Calculated properties

When B<sub>3</sub>N<sub>2</sub>P (space group Imm2) is calculated with PBE+D3(BJ), the mean electron effective mass is 0.33 m_e.
We ran DFT (PBEsol) on anti-CdCl2-type Cs<sub>2</sub>O (space group R-3m) (under an applied pressure of 1.5 GPa) and found that its mean electron effective mass is 0.33 m_e.
When GaYN<sub>2</sub> (space group P-4m2) is calculated with DFT (PBEsol), the mean electron effective mass is 0.22 m_e.
When CdZnTe2 (space group P3m1) is calculated with rSCAN, the mean electron effective mass is 0.10 m_e.
When unstrained BP (zincblende, F-43m) is measured, the electron mass is 0.67 m_e (300 K). When zinc-blende BP (space group F-43m) (-1.2% biaxial strain in the (001) plane) is calculated with WC, the mean electron effective mass is 0.30 m_e.
When Li<sub>8</sub>SeO<sub>3</sub> (space group Pm-3m) is calculated with r2SCAN meta-GGA, the mean electron effective mass is 0.57 m_e.
We ran MS2 on ordered Mg<sub>0.5</sub>Hg<sub>0.5</sub>S (space group P-4m2) (uniaxial [001] strain of -3%, laterally clamped) and found that its mean electron effective mass is 0.19 m_e.
When rock salt SrS ([001]–[110] shear strain: +1.5%) is calculated with GLLB-SC (remark: doubtful), the mean electron effective mass is 0.44 m_e.
When cristobalite-type BAsO<sub>4</sub> (under an applied pressure of 5 GPa) is calculated with DFT-LDA, the mean electron effective mass is 0.62 m_e.
When GaAl<sub>2</sub>PAs<sub>2</sub> (space group Cm) is calculated with DFT (PBEsol) (remark: doubtful), the mean electron effective mass is 0.33 m_e.